{"compound": "Hf6Ag2Hg4N3", "space_group": "No. 12", "method": "r2SCAN", "ΔEf [eV atom⁻¹]": -0.81}
{"compound": "Ni10Co5O16", "space_group": "No. 166", "method": "r2SCAN+U", "ΔEf [eV atom⁻¹]": -1.21}